When a freestanding 2.93-nm-thick (100)-oriented thin film of HfN (space group Fm-3m) (13 atomic layers) is calculated with RPBE on rescaled r²SCAN geometries, the g(EF), electronic density of states per atom at the Fermi level is 0.311 states/(eV atom). We ran r²SCAN on a freestanding 1.23-nm-thick (001)-oriented thin film of PdSi (space group Pnma) (16 atomic layers, both faces Si-terminated and cut 0.73 Å above the next Pd layer) and found that its g(EF), electronic density of states per atom at the Fermi level is 0.510 states/(eV atom). When a free-standing 1.34 nm thick (100) film of TaC (space group Fm-3m) (6 atomic layers) is calculated with RPBE on rescaled r²SCAN geometries, the g(EF), electronic density of states per atom at the Fermi level is 0.273 states/(eV atom). When an isolated [2-1-10] wire in vacuum, 0.65 nm in diameter, of VSi2 (space group P6222) (12 atoms per repeat, as V4Si8) is calculated with PBEsol on rescaled r²SCAN geometries (remark: partly reconstructed from the ideal cut; functionals differ widely on its moments), the g(EF), electronic density of states per atom at the Fermi level is 0.684 states/(eV atom). When Sn randomly substituted for Ru in Ru (space group P63/mmc) (12.0 per 100 lattice sites) is calculated with PBEsol, the g(EF), electronic density of states per atom at the Fermi level is 0.87 states/(eV atom). We ran PBEsol on rescaled r²SCAN geometries on an isolated [100] wire in vacuum, 0.57 nm in diameter, of W2N (space group I41/amd) (9 atoms per repeat, as W6N3) (remark: partly reconstructed from the ideal cut) and found that its g(EF), electronic density of states per atom at the Fermi level is 0.427 states/(eV atom). We ran r²SCAN on PBEsol geometries on randomly placed Ag atoms on Ir sites in Ir (space group Fm-3m) (2.9 per 100 lattice sites) and found that its g(EF), electronic density of states per atom at the Fermi level is 0.86 states/(eV atom). When a free-standing 0.97 nm diameter [110] nanowire of OsSi (space group Pm-3m) (24 atoms per repeat, as Os12Si12) is calculated with RPBE on rescaled r²SCAN geometries, the g(EF), electronic density of states per atom at the Fermi level is 0.376 states/(eV atom). We ran PBEsol on Pt randomly substituted for Ru in RuAl (space group Pm-3m) (11.8 per 100 lattice sites, or 24% of the Ru sites) and found that its g(EF), electronic density of states per atom at the Fermi level is 0.53 states/(eV atom). We ran PBEsol on rescaled r²SCAN geometries on a freestanding 2.06-nm-thick (0001)-oriented thin film of Pd2Al3 (space group P-3m1) (20 atomic layers, both faces Al-terminated and cut 1.02 Å above the next Pd layer) and found that its g(EF), electronic density of states per atom at the Fermi level is 0.202 states/(eV atom). We ran RPBE on rescaled r²SCAN geometries on a freestanding 1.27-nm-thick (101)-oriented thin film of Os2Al3 (space group I4/mmm) (21 atomic layers, both faces Al-terminated and cut 0.59 Å above the next Al layer) (remark: functionals differ widely on its moments) and found that its g(EF), electronic density of states per atom at the Fermi level is 0.473 states/(eV atom). We ran r²SCAN on an isolated [010] wire in vacuum, 1.06 nm in diameter, of RhSi (space group Pnma) (20 atoms per repeat, as Rh10Si10) (remark: magnetic here, unlike the bulk, perhaps spuriously; functionals differ widely on its moments; another spin state competes; another spin state is nearly tied, and may conduct very differently) and found that its g(EF), electronic density of states per atom at the Fermi level is 0.570 states/(eV atom). When an isolated [10-10] wire in vacuum, 0.58 nm in diameter, of TaSi2 (space group P6222) (15 atoms per repeat, as Ta5Si10) is calculated with r²SCAN (remark: partly reconstructed from the ideal cut; another spin state competes), the g(EF), electronic density of states per atom at the Fermi level is 0.335 states/(eV atom). We ran LDA on PBEsol geometries on La lattice sites left vacant at random in LaSi2 (space group I41/amd) (6.2 per 100 lattice sites, or 19% of the La sites) (remark: from only two cells) and found that its g(EF), electronic density of states per atom at the Fermi level is 0.44 states/(eV atom). We ran PBEsol on rescaled r²SCAN geometries on an isolated [010] wire in vacuum, 1.35 nm in diameter, of PtSi (space group Pnma) (34 atoms per repeat, as Pt17Si17) and found that its g(EF), electronic density of states per atom at the Fermi level is 0.502 states/(eV atom). We ran PBEsol on W randomly substituted for Ir in IrAl (space group Pm-3m) (6.1 per 100 lattice sites, or 12% of the Ir sites) and found that its g(EF), electronic density of states per atom at the Fermi level is 0.25 states/(eV atom).